Simulation summary

When CuAuZn₅ (No. 74) is calculated with DFT-r2SCAN, the resistivity times mean free path along worst axis is 16.1 ×10⁻¹⁶ Ω m².
We ran DFT-r2SCAN on V₄Rh₄Ir₅ (No. 87) and found that its resistivity times mean free path along worst axis is 15.3 ×10⁻¹⁶ Ω m².
When Ag5HgSbO6 (P-31c) is calculated with DFT-r2SCAN, the resistivity times mean free path along worst axis is 712 ×10⁻¹⁶ Ω m².
We ran DFT-r2SCAN on Sr₂Ni₅Ga₄ (No. 69) and found that its resistivity times mean free path along worst axis is 33.9 ×10⁻¹⁶ Ω m².
When RuRh₅Pt₂ (No. 139) is calculated with DFT-r2SCAN, the resistivity times mean free path along worst axis is 6.85 ×10⁻¹⁶ Ω m².
We ran r2SCAN+rVV10 on Mn2AsTe2 (R-3m) and found that its resistivity times mean free path along worst axis is 26.5 ×10⁻¹⁶ Ω m² and its spin polarisation of current is 66 %.
We ran DFT-r2SCAN on Ni₅Cu₂Al (No. 55) and found that its resistivity times mean free path along worst axis is 12.4 ×10⁻¹⁶ Ω m² and its spin polarisation of current is 36 %.
We ran DFT-r2SCAN on Mg₂RuSi₂ (No. 12) and found that its resistivity times mean free path along worst axis is 26.0 ×10⁻¹⁶ Ω m².
When NiPd₂Al₃ (No. 123) is calculated with DFT-r2SCAN, the resistivity times mean free path along worst axis is 10.2 ×10⁻¹⁶ Ω m².
When Co₃Rh₄ (No. 139) is calculated with DFT-r2SCAN, the resistivity times mean free path along worst axis is 11.1 ×10⁻¹⁶ Ω m² and the spin polarisation of current is 16 %.
When Mg₆GaBi (No. 38) is calculated with DFT-r2SCAN, the resistivity times mean free path along worst axis is 16.8 ×10⁻¹⁶ Ω m².
We ran DFT-r2SCAN on La12Ga6C (R-3) and found that its resistivity times mean free path along worst axis is 55.1 ×10⁻¹⁶ Ω m² and its spin polarisation of current is 3 %.